First-principles data

Rh (Fm-3m), silver atoms randomly occupying rhodium lattice sites, concentration of 2.9 per 100 host sites; DFT-PBEsol; atomic RMSD from ideal lattice sites 0.03 Å; largest eigenvalue of the strain tensor relative to the volume-matched perfect crystal, in any cell, accurate to within 2 points 0.1 %